Calculated properties

Task: estimate the PET-OMat-S (machine-learned potential) result for a neutral missing S atom (site 3 of 6) in MgCd₂S₃ (space group Cm) (36-atom cell, chemical potentials of the pure elements).
Answer: E_form 2.80 eV

Task: estimate the HSE06 result for a Si substitutional on Ga (site 4 of 7) in Ga₇AlN₆As₂ (space group P3m1) (sublattice concentration 1/21).
Answer: ΔE_sub 0.37 eV

Task: estimate the LDA result for a (101̄1)-oriented surface of AlB2-type CrB₂ (space group P6/mmm) (9.6 Å slab).
Answer: total magnetic moment per atom 0.00 Bohr magnetons per atom

Task: estimate the r²SCAN+rVV10 result for a (010)-oriented surface of Sc₆IrCo₅ (space group Cmmm) (19.7 Å slab) (remark: doubtful: it includes the strain energy of another functional's geometry).
Answer: surface energy 2.08 J/m²

Q: What does MN15 give for a neutral missing Se atom (site 1 of 3) in SrAg₂SiSSe₃ (space group P1) (32-atom supercell)?
A: The calculated maximum gap around the Fermi energy is 3.313 eV and the calculated electronic gap between occupied and empty levels is 3.313 eV.

Q: What does PBEsol give for a neutral missing Bi atom (site 1 of 2) in KBi₂SbO₆ (space group R3) (40-atom supercell)?
A: The calculated maximum gap around the Fermi energy is 1.577 eV and the calculated electronic gap between occupied and empty levels is 0.000 eV.

Q: What does PET-OMAD-S+D3(BJ) (machine-learned potential) give for GaAl3As2SbP (space group Pm)?
A: The volume is 22.9 Å³ per atom.

Task: estimate the r2SCAN result for a Cd substitutional on In in Ag₃In (space group C2/m) (sublattice concentration 1/8).
Answer: length of lattice vector a 5.905 angstrom, b-axis lattice constant 5.905 angstrom, unit cell dimension c 8.888 angstrom, average nearest-neighbor distance at the 12-coordinate dopant site 2.950 angstrom and change in average atomic volume -0.217 %

Q: What does MACE-MPA-0 (machine-learned potential) give for a neutral missing Ga atom in MgGa₃ (space group Pm3̄m) (supercell size: 32 atoms, chemical potential limit: Ga-rich)?
A: The E_form is 0.39 eV.

Q: What does r²SCAN+D3(BJ) give for S substituting for P in Cd2GeSiP4 (space group I-4) (1 in 20) (remark: doubtful: it includes the strain energy of another functional's geometry)?
A: The ΔE_sub is 0.24 eV.

Task: estimate the HSE06 result for a neutral missing Te atom (next to 4 Ni) in AuNi₅Te₈ (space group I4̄m2) (28-atom supercell).
Answer: density of electronic states g(E) within roughly 0.4 eV on either side of the Fermi level 0.399 states/eV per atom

Task: estimate the r2SCAN result for Co3Si2 (space group P-3m1).
Answer: density of electronic states g(E) within roughly 0.4 eV on either side of the Fermi level 0.389 states/eV per atom

Q: What does r2SCAN give for In₆AlGaAs₂Sb₆ (space group Cm)?
A: The volume is 32.0 Å³ per atom.

Task: estimate the PBEsol result for a (110)-oriented slab of CoV (t ≈ 10 Å, outermost Co atoms replaced with Ru).
Answer: density of electronic states g(E) within roughly 0.2 eV on either side of the Fermi level 1.117 states/eV per atom, spin polarization P close to the Fermi level 36.60 % and maximum atom-resolved spin moment 1.214 μB

Q: What does optPBE-vdW give for a Pt substitutional on Ag (site 1 of 2) in Pd₁₂Ag₃Ga (space group P4/mmm) (sublattice concentration 1/6)?
A: The density of electronic states g(E) within roughly 0.4 eV on either side of the Fermi level is 1.086 states/eV per atom.

Q: What does PBEsol+D3 give for the (001) surface of CsAuTeSe2 (space group C2/c) (3.6 Å film) (remark: doubtful: it includes the strain energy of another functional's geometry)?
A: The surface energy is 0.27 J/m².